Mg4PbGe in P4/mmm by PET-OMAD-S (machine-learned potential) => bulk modulus 42 GPa
hexagonal ordered Si0.5Sn0.5 in P-6m2, -0.8% biaxial strain in the (0001) plane by DFT (PBEsol) => elastic Debye temperature 317.6 K